Calculated properties

La2Ru4BP3 [P4mm] by r2SCAN -> magnetic moment 0.00 μB/atom
Y3B2 [P-6m2, #187] by r2SCAN (remark: the magnetic order is undecided) -> magnetic moment 0.14 μB/atom
LuRu2In [Fm-3m, #225] by r2SCAN -> magnetic moment 0.10 μB/atom
RhTaO4 [I4_1md, #109] by DD-r2SCANH with spin-orbit coupling -> calculated energy gap 2.61 eV
Li2HfCl6 [P-31m] by r2SCAN+rVV10 -> maximum zone-center phonon frequency without the nonanalytic correction 333 cm-1, wavenumber of the most intense Raman band in the 120–400 cm⁻¹ region 331 cm-1, scattering efficiency S of the strongest band at Raman shifts from 120 to 400 cm⁻¹ 120.1 10⁻⁹ per cm and steradian, Raman efficiency summed over all non-longitudinal modes between 120 and 400 cm⁻¹ 337.7 10⁻⁹ per cm and steradian, Raman peak area ratio A(strongest, 120–400 cm⁻¹)/A(total above 50 cm⁻¹) for non-LO modes 35 %
YIn2 [Cmmm, #65] by r2SCAN -> magnetic moment 0.00 μB/atom
CaCuAs [P6_3/mmc, #194], temperature: 300 by Boltzmann equation in r2SCAN -> directionally averaged lattice contribution to the thermal conductivity at 300 K (DFT, r2SCAN) 5.24 W/m-K
La2CoGaO6 [R-3, #148] by PBEsol -> volumetric mass density 7.47 g/cc